low-cristobalite SiO2(101) (single-silanol coverage: 4.9 nm⁻²), band of the Si-O stretch of OH bonded to Si (mixed with the bend of OH bonded to Si; motion of the slab's own bonds; 7 modes per cell) at the reacting site before the step O-SiMe3* + WF6 → O-WF5* + SiMe3F (earlier: SiMe3(NMe2) binds at O-H and loses NMe2 as HNMe2), 1.6 nm² cell by r2SCAN+rVV10 → mean length of the stretching bonds 1.631 Å, Cartesian force constant between the bond's two atoms (along the bond) 26.2 eV/Å², share of the named motion in the band 58 %
Hf0.5Zr0.5O2 (orthorhombic, (100) orientation) on SiO2 (amorphous), O atom (bonded to 2 Hf at 2.06 to 2.59 Å and 2 Zr at 2.07 to 2.15 Å; 2.8 Å from the defect's centre; 2.9 Å into the orthorhombic Hf0.5Zr0.5O2 from the interface) at an O vacancy (charge +1; spin moment 1 μB; 4.5 Å into the orthorhombic Hf0.5Zr0.5O2 from the interface) in a stack by PBEsol ΔSCF on HSE06 geometries (remark: atoms' shifts narrowly missed their lab check; one small model of the interface; the alloy is an ordered stand-in; the mean of any spin-split line) → core-level O 1s binding-energy shift (relative to the same atom without the defect) 0.20 eV
hydroxylated α-Al2O3(0001), with 5.1 terminal OH and 5.1 bridging OH per nm², reacted SiMe3Cl (split into C3H9Si (on O) and Cl (on Al)), coverage 0.73 per nm² by r2SCAN on r2SCAN+rVV10 geometries (remark: other products may be lower) → shift of the vacuum level by the adsorbate (relative to the adsorbate-free surface) -0.95 eV
HfO2 (Pca21), Ti on Hf's site next to Zr on Hf's site, charge -1, spin 1/2, about C1 symmetry, nucleus: O with 2 Hf at 2.01 to 2.10 Å and 1 Ti at 2.11 Å, 2.11 Å from the atom with the most spin by DFT-HSE06 (remark: the electron may be partly the host's own) → principal ¹⁷O hyperfine value (smallest in size) 0.21 MHz, principal ¹⁷O hyperfine value (middle in size) 4.44 MHz, principal ¹⁷O hyperfine value (largest in size) 4.62 MHz, core-polarization part of the isotropic ¹⁷O hyperfine coupling -0.16 MHz